Simulation summary

Co<sub>3</sub>Zr<sub>3</sub>GeSi<sub>2</sub> (P-6) was studied in LDA, where its heat of formation equals -0.86 eV per atom. rock-salt KF (+1.5% strain along [111], no Poisson relaxation) was studied in GW (G0W0@LDA), where its calculated band gap equals 10.09 eV. When unstrained KF (rock salt, Fm-3m) is measured, the band gap is 10.8 eV (mostly low-temperature values). CdCO (I2<sub>1</sub>2<sub>1</sub>2<sub>1</sub>) (biaxially strained by +2% in the (001) plane) was studied in PBEsol, where its strain energy per atom equals 0.785 meV per atom and its mean in-plane stress (negative in compression) equals 0.490 GPa. Within PBE, Ta3NbRu4 (I4/mmm) (+1.2% uniaxial strain along [001]) is found to have a mean atomic volume of 16.1 Å3/atom. AlScGa<sub>2</sub>O<sub>6</sub> (R-3) was studied in PBEsol, where its C<sub>13</sub> equals 84.58 GPa, its C<sub>33</sub> equals 276.3 GPa, its C<sub>44</sub> equals 76.88 GPa, its VRH Poisson's ratio equals 0.267, its longitudinal sound speed in the polycrystalline material equals 7.959 km/s and its v<sub>t</sub> (polycrystal) equals 4.485 km/s. NdGeSi (Imma) (biaxially strained by -4.5% in the (001) plane) was studied in r2SCAN, where its max. atomic spin moment m<sub>s</sub> equals 2.879 μ_B. PbSnSbCl (R3m) (-1% biaxial strain in the (0001) plane) was studied in PBEsol, where its a-axis lattice constant equals 4.415 angstrom, its c equals 20.98 angstrom, its density equals 6.794 g cm⁻³, its average nearest-neighbor distance equals 3.040 angstrom, its distance from chlorine to the closest atom in its first coordination shell equals 3.083 angstrom and its maximum first-shell bond length around chlorine equals 3.173 angstrom. NbTaO<sub>5</sub> (P2<sub>1</sub>/m) (shear strain of +3.38% between the [100] and [010] directions) was studied in HSE03, where its calculated band gap equals 3.24 eV. Co<sub>4</sub>MoTa (F-43m) was studied in PBEsol, where its mean atomic volume equals 12.0 Å3/atom. Within r²SCAN+D3(BJ), Al<sub>2</sub>PAs (R3m) (biaxially strained by +2% in the (0001) plane) is found to have a strain energy per atom of 9.725 meV per atom and a mean in-plane stress (negative in compression) of 3.581 GPa. Mo<sub>3</sub>TaS<sub>5</sub>Se<sub>3</sub> (Pm) (+1.5% axial strain in the [001] direction) was studied in PBE+D3(BJ), where its electronic density of states near the Fermi level (within about 0.4 eV) equals 0.235 states/eV per atom, its strain energy per atom equals 0.554 meV per atom and its uniaxial stress (+ tensile, − compressive) equals 0.877 GPa. Within PBE, RuTiBa<sub>2</sub>O<sub>6</sub> (P4/mmm) is found to have a density of 6.608 g cm⁻³, an average nearest-neighbor distance of 2.169 angstrom, an a-axis lattice constant of 4.013 angstrom, a c of 8.106 angstrom and an avg. NN distance at the Ba site (12 neighbors) of 2.847 angstrom. TlCl (Fm-3m) was studied in PBEsol, where its VRH Poisson's ratio equals 0.349, its longitudinal sound speed in the polycrystalline material equals 2.334 km/s, its v<sub>t</sub> (polycrystal) equals 1.123 km/s and its elastic Debye temperature θ<sub>D</sub> equals 118.6 K. When TlCl (CsCl type, Pm-3m) is measured, the Poisson's ratio is 0.33 (300 K, Hill average from single-crystal constants, ultrasonic pulse), the longitudinal speed of sound is 2.276 km/s (300 K, Hill average from single-crystal constants, ultrasonic pulse) and the transverse speed of sound is 1.147 km/s (300 K, Hill average from single-crystal constants, ultrasonic pulse). When TlCl (Pm-3m) is measured, the Debye temperature is 125 K. YScInN3 (Imm2) (+5.4% shear strain between [001] and [100]) was studied in PBEsol (remark: without LO-TO splitting), where its top zone-centre optical mode equals 564 1/cm. WMoN<sub>2</sub> (P3m1) was studied in r2SCAN, where its mean atomic volume equals 10.0 Å3/atom. MoTiSr<sub>3</sub>O<sub>7</sub> (I4mm) was studied in PET-OMat-S (machine-learned potential), where its lowest zone-centre optic mode frequency (negative when imaginary) equals -48.85 1/cm.